| crystal | symmetry | case | theory | CBM depth below vacuum [eV] |
|---|---|---|---|---|
| Tl<sub>2</sub>Te<sub>3</sub> (dithallium tritelluride) | #15 | (001) face, Te-terminated, with Tl beneath, from the bulk band edges | r2SCAN+rVV10 | 3.83 |
| (102) ordered Mg<sub>0.5</sub>Zn<sub>0.5</sub>Te surface | #122 | Te-terminated, with Mg<sub>2</sub>Zn<sub>2</sub>Te<sub>2</sub> beneath, from the bulk band edges | HSE06 | 3.20 |
| YBiO4 | P2/c | (001) surface, ending in O over O and YBi, from the bulk band edges | HSE06 | 5.71 |
| BaTa<sub>2</sub>O<sub>6</sub> (barium metatantalate) | #51 | (201) face, terminated by half a layer of O, with TaO beneath, from the bulk band edges | r²SCAN | 3.66 |
| (102) ordered Mg<sub>0.25</sub>Cd<sub>0.25</sub>Zn<sub>0.5</sub>Te surface | #121 | MgCdZn<sub>2</sub>Te<sub>4</sub>-terminated, with MgCdZn<sub>2</sub>Te<sub>4</sub> beneath, from the bulk band edges | r2SCAN+rVV10 | 3.77 |
| (001) double perovskite strontium yttrium tantalate surface | - | terminated by 2 O, with YTa beneath, from the bulk band edges | r²SCAN | 1.49 |
| Fe<sub>2</sub>TiO<sub>5</sub> (ferric titanate) | #15 | (100) face, O-terminated, with Fe, O and TiO beneath, from the bulk band edges | r2SCAN+U | 4.38 |
| (001) BaRh<sub>2</sub>Ge<sub>4</sub>S<sub>6</sub> surface | #61 | GeS-terminated, with Ge beneath, from the bulk band edges | r²SCAN | 3.79 |
| (001) ordered SrSe<sub>0.5</sub>S<sub>0.5</sub> surface | #123 | SrSe-terminated, with SrS beneath, from the bulk band edges | HSE06 | 2.20 |
| LaAsO<sub>4</sub> (lanthanum arsenate) | #88 | (101) face, La-terminated, with O beneath, from the bulk band edges | HSE06 | 0.40 |
| (100) C<sub>10</sub>H<sub>12</sub>MnN<sub>2</sub>O<sub>6</sub> surface | #15 | terminated by half a layer of H, with H beneath, from the bulk band edges | HSE06 | 0.39 |
| (001) ZnSiAsP surface | #24 | terminated by half a layer of As, with ZnSi beneath, from the bulk band edges | r²SCAN | 4.20 |